We ran r2SCAN+rVV10 on the reaction [C4H9S]* + MoO2Cl2 → Cl* + [C4H9S]MoO2Cl at a full inhibitor layer of butanethiol (bound by BuSH → C4H9S* + H*; 0.7 per nm²) on dehydrated a-SiO2 (1.4 free OH nm⁻², strained and exposed Si) (in-plane cell area 1.45 nm²) (remark: one patch of a glass that a learned potential made; the slab has a lower form) and found that its Bader partial charge on the reacting Si atom in the transition-state structure is 3.21 e, its Bader partial charge on the reacting S atom in the transition-state structure is -0.50 e, its Bader partial charge on the reacting Mo atom in the transition-state structure is 2.38 e and its Bader partial charge on the reacting Cl atom in the transition-state structure is -0.72 e.
We ran r2SCAN+rVV10 on the reaction [C2H2N3]* + Hf(NMe2)4 → NMe2* + [C2H2N3]Hf(NMe2)3 (Hf(NMe2)4 = tetrakis(dimethylamido)hafnium) at a full inhibitor layer of 1,2,4-triazole (bound by triazole + NH2* → C2H2N3* + NH3; 3.4 per nm²), less one molecule per cell, on amorphous Si3N4 film surface with NH2 and NH site densities of 4.3 and 4.3 nm⁻², respectively (in-plane cell area 1.16 nm²) (remark: one patch of a glass that a learned potential made; the slab has a lower form) and found that its Bader partial charge on the reacting Si atom in the transition-state structure is 3.04 e and its Bader partial charge on the reacting Hf atom in the transition-state structure is 2.46 e.